Simulation summary

gaseous AgCl(PMe3), name: chloro(trimethylphosphine)silver
functional: CCSD(T)//ωB97X-D3(BJ)
remark: not checked against measurements; the ion is at best metastable
anion vertical detachment energy: 0.89 eV

gaseous Cu(acac)(thf), name: (acetylacetonato)(tetrahydrofuran)copper
functional: B2GP-PLYP-D3(BJ)//ωB97X-D3(BJ)
remark: not checked against measurements; the ion is at best metastable
anion vertical detachment energy (the anion is in loosely held pieces): 0.99 eV

gaseous Htriaz, name: 1,3-diisopropyltriazene
functional: CCSD(T)//ωB97X-D3(BJ)
remark: not checked against measurements; more diffuse functions might bind the anion more; the ion is at best metastable
anion vertical detachment energy: -0.11 eV

gaseous Ta(NtBu)Br, name: bromo(tert-butylimido)tantalum
functional: CCSD(T)//ωB97X-D3(BJ)
remark: not checked against measurements
anion vertical detachment energy: 1.99 eV